Computed values

YSc2In2N5 (space group Imm2) by DFT (LDA) -> bulk modulus 199 GPa
SnGeSi14 (space group P-4m2) by GFN1-xTB (tight binding) -> bulk modulus 82 GPa